Computed values

Calculations on Cd2Zn3InGa4As5S5 (Pmm2) with r²SCAN yield a calculated E<sub>g</sub> of 0.68 eV.
With r²SCAN, we obtain for ZnSi2C2 (R3m) a volume per atom of 12.3 Å^3/atom.
With GGA-PBEsol, we obtain for Zn<sub>4</sub>Zr<sub>3</sub>TiN<sub>8</sub> (P3m1, trigonal) an incompressibility of 191 GPa.
Calculations on LuSc2Se6 (P-3m1) with r2SCAN+rVV10 yield a width of the transparency window above the lowest plasmon of 0.00 eV, a width of the hyperbolic energy window of 0.08 eV, a C* value in CIELAB colour space of 3, a lightness in CIE L*a*b* colour space of 59, a CIELAB a* of -2 and a b* color value (+ yellow, − blue) of 3.